DFT results

Q: What does HSE06 give for triclinic VMo$_{3}$Au$_{2}$ (P1)?
A: The density of states within about 0.2 eV of the Fermi energy is 0.499 states/eV per atom.

Q: What does HSE06 give for tetragonal Hf$_{2}$ZrGe$_{2}$ (P4/mbm)?
A: The density of states within about 0.2 eV of the Fermi energy is 0.535 states/eV per atom.

Q: What does HSE06 give for orthorhombic Ir$_{3}$Pd (Pmmn) (in the Co$_{3}$Pd lattice)?
A: The density of states within about 0.2 eV of the Fermi energy is 1.064 states/eV per atom.

Task: estimate the HISS result for NbS2 (P42/mnm).
Answer: density of states within about 0.2 eV of the Fermi energy 0.411 states/eV per atom

Task: estimate the MS1 result for rhombohedral Ga$_{4}$BN$_{4}$As (R3m).
Answer: density of states within about 0.2 eV of the Fermi energy 0.108 states/eV per atom

Task: estimate the TASK result for hexagonal Cu$_{7}$Ag (P$\bar{6}$m2) (+0.75% biaxial strain parallel to (10$\bar{1}$0)).
Answer: density of states within about 0.2 eV of the Fermi energy 0.308 states/eV per atom

Q: What does HSE06 give for Ag2Sb2SeS5 (Cm) (at 3 GPa) (remark: doubtful: the average over energy may be far from the value at the Fermi level itself, and can even change the other way)?
A: The density of states within about 0.2 eV of the Fermi energy is 0.392 states/eV per atom.

Task: estimate the r²SCAN result for trigonal RuCu$_{3}$Al$_{6}$ (P3m1).
Answer: density of states within about 0.2 eV of the Fermi energy 0.194 states/eV per atom, isotropic shear modulus μ (Hill approximation) 85.10 GPa, aggregate Young's modulus Y (VRH) 208.4 GPa, elastic constant C$_{11}$ 237.9 GPa, elastic constant C$_{12}$ 81.40 GPa and elastic constant C$_{13}$ 49.45 GPa

Q: What does LDA+SOC give for TiNbMn4 (F-43m)?
A: The density of states within about 0.2 eV of the Fermi energy is 1.597 states/eV per atom, the highest spin magnetic moment among all atomic sites is 0.524 Bohr magnetons and the largest orbital moment magnitude on any atom is 0.008 Bohr magnetons.

Q: What does r2SCAN+SOC give for tetragonal Ti$_{3}$In (P4/mmm)?
A: The density of states within about 0.2 eV of the Fermi energy is 1.293 states/eV per atom.

Task: estimate the r²SCAN result for PrAg3Sb2 (No. 164).
Answer: density of states within about 0.2 eV of the Fermi energy 0.686 states/eV per atom, spin polarisation near the Fermi level 75.19 % and highest spin magnetic moment among all atomic sites 2.127 Bohr magnetons

Task: estimate the SCAN result for tetragonal NaLaPb$_{2}$O$_{6}$ (P4/mmm).
Answer: density of states within about 0.2 eV of the Fermi energy 0.186 states/eV per atom